First-principles data

Rh(111)/TiSi(010) interface (fcc/FeB structure), listed from the bottom up, matched at 15:3 surface cells, strained by up to 1.9%, each crystal's close-packed rows turned from the last one's by 8° / r2SCAN (remark: this method missed its lab check; an idealized interface; it has moments that may be an artifact; a lower structure may exist) / W_adh, TiSi on Rh: 4.51 J m-2